With LDA, we obtain for a neutral Al-on-Nb antisite in AlNbCo6 (space group P4/mmm) (32-atom cell) (remark: doubtful) a net spin magnetisation per cell of 6.942 μ_B.
Calculations on Al_Ge in HfGeO4 (space group I4_1/a) (substituted fraction x = 1/4) with r2SCAN+rVV10 yield a net spin magnetisation per cell of 1 μ_B and a max. atomic spin moment m_s of 0.118 μ_B.
Calculations on Cd_Li in CoFeLi2O4 (space group R-3m) (substituted fraction x = 1/8) with PBEsol yield a net spin magnetisation per cell of 3.001 μ_B and a max. atomic spin moment m_s of 0.749 μ_B.
Calculations on V_Ti^{0} (site 1 of 2) in Ti2SrBaO6 (space group R3m) (supercell size: 30 atoms) with PBE yield a net spin magnetisation per cell of 3.999 μ_B and a max. atomic spin moment m_s of 0.767 μ_B.
Calculations on S_N (site 1 of 2) in BN (space group P-6m2) (substituted fraction x = 1/18) with r2SCAN yield a net spin magnetisation per cell of 1 μ_B and a max. atomic spin moment m_s of 0.121 μ_B.
With PBEsol, we obtain for Mn_Cr in Cr3Li2TeO8 (space group R-3m) (substituted fraction x = 1/6) a net spin magnetisation per cell of 17 μ_B and a max. atomic spin moment m_s of 3.580 μ_B.
Calculations on V_Si^{0} in LiNbO3-type MgSiO3 (supercell size: 40 atoms) with r2SCAN yield a net spin magnetisation per cell of 3.999 μ_B and a max. atomic spin moment m_s of 0.480 μ_B.
With PBEsol+U, we obtain for Cu_i^{0} in Cr2F5 (space group C2/c) (supercell size: 28 atoms) a net spin magnetisation per cell of 29 μ_B and a max. atomic spin moment m_s of 3.788 μ_B.